Computed values

PBEsol gives GeSiN2O [Cm] (-1.5% biaxial strain in the (100) plane) a static dielectric constant ε_0 of 6.9.
r2SCAN predicts that SnSi3C4 [P-43m] (uniaxially strained by -1.6% along [111]) has a static dielectric constant ε_0 of 10.9.
PBE predicts that low quartz (SiO2) (under biaxial strain of +0.8% in the (0001) plane) has a static dielectric constant ε_0 of 4.6. When unstrained SiO2 (α-quartz, P3121) is measured, the static permittivity is 4.6 (single crystal).
r2SCAN predicts that ZnIn2Se4 [I-4] has a static dielectric constant ε_0 of 10.1.
r2SCAN predicts that GaAlP2 [P-4m2] has a static dielectric constant ε_0 of 10.5.
LDA predicts that LaLuO3 [P3m1] has a static dielectric constant ε_0 of 20.0. Experimentally, LaLuO3 (perovskite, Pnma) has a static permittivity of 22 (single crystal).
PBE predicts that wurtzite BN (under biaxial strain of -3% in the (0001) plane) has a static dielectric constant ε_0 of 6.6. In the lab, unstrained BN (cubic) shows a static permittivity of 7.1 (polycrystal, 298 K, hot-pressed compact of crystallites, infrared reflectivity oscillator analysis).
PBEsol predicts that MgCdAl4O8 [F-43m] has a static dielectric constant ε_0 of 8.8.
PBEsol predicts that half-Heusler TaFeSb has a static dielectric constant ε_0 of 35.6.
r2SCAN gives Li2SrSnS4 [I-42m] (uniaxially strained by +2.4% along [100]) a static dielectric constant ε_0 of 10.3.
PBEsol predicts that YGaN2 [Pmc21] (remark: doubtful) has a static dielectric constant ε_0 of 14.4.
PBEsol gives wurtzite GaP [P63mc] (remark: doubtful) a static dielectric constant ε_0 of 12.3. As measured, GaP (cubic, F-43m) has a static permittivity of 11.1.